Computed values

Formula & Symmetry & Case & Functional & Remark & Result \\
\hline
the 180° domain wall on (11-20) in wurtzite Al0.583In0.417N & - & the armchair inversion boundary, one random arrangement of 240 sites & r2SCAN on r2SCAN+rVV10 geometries & not checked against measurements & wall energy 264 mJ/m²; mean barrier for the wall to move one step, held flat 313 mJ/m² \\
CH₃Cl(ads) on Ir(111) & - & - & detailed balance with unit sticking on rev-vdW-DF2 & this method missed its lab check on binding energies & log10 of the desorption rate constant in s⁻¹ (200 °C) 9.8; log10 of the desorption rate constant in s⁻¹ (300 °C) 10.7; log10 of the desorption rate constant in s⁻¹ (400 °C) 11.3 \\
amorphous InGaZnO4 (cooled at 270 K/ps) & - & Ga atom (bonded to 4 O at 1.83 to 1.91 Å) (the lower in coupling of 2 such), defect-free, quenched sample 7 & HSE06 on r2SCAN geometries & such values missed their lab check; a learned potential made the glass & quadrupole coupling C_Q of ⁷¹Ga 18.9 MHz \\
B4 zinc oxide & - & Zn-site Mn, in its lowest form at each charge & r²SCAN & not checked against measurements & lowest principal value of the elastic dipole (positive if it expands the crystal) (charge +2, Fermi level at the valence band top) 2.7 eV; middle principal value of the elastic dipole (positive if it expands the crystal) (charge +2, Fermi level at the valence band top) 4.8 eV; highest principal value of the elastic dipole (positive if it expands the crystal) (charge +2, Fermi level at the valence band top) 8.5 eV \\
interstitial F in amorphous In-Ga oxide (In:Ga = 1:1) & - & at a site where it rests at charge -1 as a fluoride ion, with F bonded to Ga at 1.96 Å, Ga at 1.96 Å, Fermi level at the conduction band minimum, against ½F2 & DD-PBE0 & a learned potential made the glass; not checked against measurements; one site in one model & formation energy (charge -1) -3.10 eV \\
an O vacancy in amorphous In-Zn oxide (In:Zn = 1:1) & - & mean over 3 sites with 1 In + 2 Zn around the O site & HSE & a learned potential made the glass; not checked against measurements & lowest single-hop barrier (charge +2, the vacancy moves) 0.60 eV \\
4H-silicon carbide & - & defect pair of the H interstitial and Si-site Al, 4H polytype, charge 0, Cs symmetry, local vibrational mode: the 2nd highest of 4, a bend or wag of H across its bond to C & r²SCAN & - & harmonic wavenumber 1321 cm-1; harmonic wavenumber (D in place of the defect's H) 1003 cm-1; harmonic wavenumber (¹³C in place of ¹²C at a C 1.10 Å from the defect's H) 1316 cm-1 \\
diamond cubic silicon & Fd-3m, no. 227 & Mo substitutional, charge 0, spin 1, about Td symmetry, nucleus: Mo with 4 Si at 2.44 to 2.45 Å, part of the defect and with the most spin & HSE & not checked against measurements & quadrupole coupling eQVzz/h of ⁹⁵Mo 0.00 MHz \\
MgO/BeO superlattice (rock salt, (110) orientation) & - & 2 and 2 cation planes in turn, stress-free, space group P1, pseudocubic axes a ≤ b, single domain at 0 K and fixed strain & r2SCAN+rVV10 with PBEsol's Born charges and ε∞ & not checked against measurements; the rock-salt cell is probably only metastable; r2SCAN+rVV10 misses the rise in permittivity seen in real (Be,Mg)O films & permittivity between fields of ±1 MV/cm (normal to the layers) 7.40; polarization induced by 1 MV/cm (normal to the layers, in the stiffer sense) 0.57 μC/cm²; energy density stored at 1 MV/cm (normal to the layers, in the stiffer sense) 0.28 J/cm³; polarization induced by 1 MV/cm (normal to the layers, in the softer sense) 0.57 μC/cm²; energy density stored at 1 MV/cm (normal to the layers, in the softer sense) 0.29 J/cm³ \\
gaseous AlC4H13N2, the monomer of Al2(C2H7N2)2(Me)4 (C2H7N2 has SMILES CN(C)[NH-]) & - & from the crystal with space group P-1, 1 formula unit per primitive cell, hypothetical packing copied from the Ga analogue & rev-vdW-DF2 & - & dipole moment 2.79 D; lowest harmonic wavenumber 29 cm-1 \\
CdCl2-type cobalt chloride & - & - & r2SCAN+rVV10//rev-vdW-DF2 & not checked against measurements; open d shells are described poorly without a U & harmonic enthalpy of formation at 298 K (from solid Co and Cl2 gas at 1 bar) -1.095 eV/atom \\
lanthanum and niobium co-doped HfO₂, monoclinic P21/c polymorph, 6.25% and 6.25% of cation sites respectively & - & stress-free, one quasi-random Hf28La2Nb2O64 cell & LDA & - & mean static permittivity (at fixed strain) 19.2; lowest principal static permittivity (at fixed strain) 15.4; middle principal static permittivity (at fixed strain) 20.1; highest principal static permittivity (at fixed strain) 22.1 \\
the gas-phase dissociative electron attachment e⁻ + Hf(NH2)2(NMe2)2 → Hf(NH2)2(NMe2) + NMe2⁻ & - & - & ωB97M-V//ωB97X-D3(BJ) & not checked against measurements & thermochemical threshold energy at 0 K 3.62 eV \\
gaseous GeH2(iPr)⁻ & - & singlet, anion of: dihydrido(isopropyl)germanium & ωB97X-D3(BJ) & - & zero-point energy 2.882 eV \\
surface reaction TiBr₄(ads) → TiBr₃(ads) + Br(ads) on C49-TiSi₂(021) with Si termination (lattice parameters a < c < b) & - & - & harmonic transition-state theory on r2SCAN+rVV10//rev-vdW-DF2 & the same calculation in rev-vdW-DF2 missed its lab check on barriers; the surface itself rearranges; DFT didn't follow the whole path & log10 of the backward rate constant in s⁻¹ (300 °C, per site at unit coverages) -2.2 \\
N2 adsorbed on Al/Ir-terminated IrAl(110) & - & - & optB88-vdW//rev-vdW-DF2 & the same calculation in rev-vdW-DF2 missed its lab check & adsorption energy (negative if bound) -0.55 eV; formation energy (against NH3(g) and H2(g)) 1.00 eV \\
gas-phase dissociative ionization e⁻ + TaCl4(dmae) → TaCl3(dmae)⁺ + Cl + 2 e⁻ & - & dmae: 2-dimethylaminoethoxo & ωB97M-V//ωB97X-D3(BJ) & not checked against measurements & thermochemical threshold energy at 0 K 9.99 eV \\
aqueous equilibrium [Fe(CN)4(H2O)2]²⁻ + CN⁻ ⇌ [Fe(CN)5(H2O)]³⁻ + H2O & - & ligand, in any protonation state: cyanide & PBE0-D3(BJ)/SMD//B3LYP-D4 with no outer waters & the same calculation in ωB97M-V/SMD missed its lab check; the method's mean absolute error on like measurements is 8.8 log units; a species may have a lower form & log10 of the binding constant at 25 °C 11.8 \\
the gas-phase dissociative ionization e⁻ + CrBr3 → CrBr2⁺ + Br + 2 e⁻ & - & - & PBE0-D3(BJ)//ωB97X-D3(BJ) & not checked against measurements & thermochemical threshold energy at 0 K 11.66 eV \\
gas-phase dissociative electron attachment e⁻ + GeMe(SiH3) → GeMe + SiH3⁻ & - & - & PBE0-D3(BJ)//ωB97X-D3(BJ) & not checked against measurements & thermochemical threshold energy at 0 K 1.05 eV \\
first transition state in the aqueous cleavage of the Si-Si bond of Si(SiH3)2(OH)-SiH3 (a cluster model of silicon) by HF with H3O⁺ & - & 3 further explicit waters, etchant at 1 mol/L, its parts already together, associative path; at this point: Si-F forms and 3 H transfers & ωB97M-V/SMD//B3LYP-D4 & - & Si-Si Wiberg bond order (bond to the leaving group) 0.88; intrinsic atomic orbital charge on the central Si 0.62 e; intrinsic atomic orbital charge on the leaving Si 0.23 e; Si-F Wiberg bond order (forming bond) 0.23 \\
α-quartz SiO2 & P3221 & F on O's site next to interstitial F, charge 0, atom: Si with 1 F at 1.59 Å and 3 O at 1.60 Å, 1.6 Å from the defect & r²SCAN & - & Bader charge of Si (ground state) 3.24 e; change in the Bader charge of Si (from the perfect crystal) 0.01 e \\
surface reaction Ti(NH₃)Br₂(ads) → Ti(HBr)(NH₂)Br(ads) on TiN(100) with N/Ti termination & - & - & RPBE//rev-vdW-DF2 & - & activation barrier from the adsorbed reactant 1.62 eV \\
MgO & Fm-3m & interstitial H next to interstitial H, charge -1, spin 1/2, about D2h symmetry, nucleus: Mg with 1 H at 2.04 Å and 6 O at 2.04 to 2.19 Å, 2.04 Å from the atom with the most spin, mean of 4 alike & r2SCAN on HSE06 geometries & this charge is never the stable one & quadrupole coupling eQVzz/h of ²⁵Mg -4.38 MHz; net spin on the atom (in its Voronoi cell) 0.011 electrons \\
amorphous gallium-zinc oxide (1:1 Ga:Zn) & - & O atom (bonded to 1 Ga and 2 Zn; 3.01 Å from the defect) at interstitial H (charge -1; as a hydroxyl; nearest metals Ga at 2.3 Å, Zn at 2.5 Å, Zn at 2.8 Å, Zn at 2.9 Å and Zn at 3.0 Å) & r²SCAN & not checked against measurements; a learned potential made the glass; metals trap two of the electrons, and in HSE06 such forms are almost never as stable as charge +1; includes a lasting rearrangement of the glass; without the cell's charged background, about 0.2 eV higher per unit of positive charge; with the core hole its sign may differ & initial-state O 1s binding-energy shift (relative to its element's mean in the defect-free film) -0.59 eV; initial-state O 1s binding-energy shift (relative to the same atom without the defect) 0.01 eV \\
amorphous multicomponent oxide with In, Ga and Zn cations in a mole ratio of 3:1:1 & - & Zn atom (bonded to 4 O; 3.43 Å from the defect) at an O vacancy (charge 0; the missing O was bonded to 1 In and 3 Zn; nearest metals In at 1.2 Å, Zn at 2.0 Å, Zn at 2.4 Å, Zn at 2.8 Å and Zn at 3.3 Å) & r²SCAN & such values missed their lab check; a learned potential made the glass & quadrupole coupling C_Q of ⁶⁷Zn 41.0 MHz; field-gradient asymmetry η 0.35 \\
chd adsorbed on Si-terminated tetragonal MoSi2(112) & - & chd: 1,3-cyclohexadiene & rev-vdW-DF2 & - & shortest bond from adsorbate C to surface Si 1.98 Å; longest C-C bond length within the adsorbate 1.55 Å \\
perovskite SrTiO₃:Al,Ta (1 Al_Ti + 1 Ta_Ti per 8 f.u.) & - & lowest arrangement found, stress-free, space group Pm, pseudocubic axes a ≤ b ≤ c & LDA & not checked against measurements; the cell is polar, so this may be a frozen ferroelectric's response; omits the quantum motion that keeps real SrTiO3 non-polar; includes local shifts around the defects & ionic polarization from formal charges 3.5 μC/cm² \\
wurtzite GaN & P63mc & Li on Ga's site next to interstitial H, net spin 2 μB at charge +1 and 1 μB at charge 0 & HISS & such barriers missed their lab check, and real ones can be far lower & Marcus capture barrier (electron capture at charge +1) 2.44 eV; classical capture barrier from the configuration-coordinate curves (hole capture at charge 0) 0.03 eV; Marcus capture barrier (hole capture at charge 0) 0.04 eV \\
amorphous In-Ga-Zn oxide (In:Ga:Zn = 10:1:1) & - & In atom (bonded to 5 O at 2.08 to 2.16 Å), defect-free, quenched sample 3 & LAK on r2SCAN geometries & such values missed their lab check, which had only other elements; a learned potential made the glass & quadrupole coupling C_Q of ¹¹⁵In 185 MHz \\
GeAsSe & Pnna, no. 52 & Ru interstitial & HSE & a lower state may be missing; a further charge may be stable; this method missed its lab check & highest stable charge 2 e \\
monoclinic hafnium oxide & - & Hf-site B, charge -1, B relaxed off the site, like an interstitial beside a vacancy, no free-carrier scattering, 1e20 defects/cm³ & r2SCAN + T-matrix and Boltzmann transport & this method missed its lab check on dopants that give free carriers; the host's anharmonic force constants fit less well than usual & mean phonon-defect scattering rate from the mass change alone (1.5 THz) 0.87 ns⁻¹; mean phonon-defect scattering rate from the mass change alone (2 THz) 2.6 ns⁻¹; mean phonon-defect scattering rate from the mass change alone (3 THz) 14 ns⁻¹; mean phonon-defect scattering rate from the mass change alone (4 THz) 39 ns⁻¹; mean phonon-defect scattering rate from the mass change alone (6 THz) 53 ns⁻¹; mean phonon-defect scattering rate from the mass change alone (8 THz) 16 ns⁻¹ \\